DFT results

low-density a-InGaZnO4 (ρ = 5.24 g/cm³), O atom (bonded to 2 In, 1 Ga and 1 Zn; to 2 In and 1 Ga without the defect; 3.64 Å from the defect) at an O vacancy holding two H (charge +2; as one H on metal and a hydroxyl; the missing O was bonded to 2 Ga and 2 Zn; nearest metals Ga at 1.8 Å, Ga at 1.9 Å, Zn at 2.6 Å, Zn at 3.4 Å and Zn at 3.6 Å)
functional: r²SCAN
remark: such values missed their lab check; a learned potential made the glass; includes a lasting rearrangement of the glass
¹⁷O C_Q: -3.66 MHz
asymmetry parameter η of the electric field gradient tensor: 0.74